First-principles data

α-Al2O3 (R-3c), N on O's site, charge 0, spin 1/2, about C2 symmetry | PBEsol on HSE06 geometries | N↑ − N↓ summed over all Al atoms 0.04 electrons | N↑ − N↓ summed over all N atoms 0.74 electrons | N↑ − N↓ summed over all O atoms 0.22 electrons
wurtzite AlN (#186), Cl_N center, net charge +1, electron spin 1/2, roughly Cs local symmetry | r²SCAN on HSE06 geometries | N↑ − N↓ summed over all Al atoms 0.63 electrons | N↑ − N↓ summed over all Cl atoms 0.00 electrons | N↑ − N↓ summed over all N atoms 0.37 electrons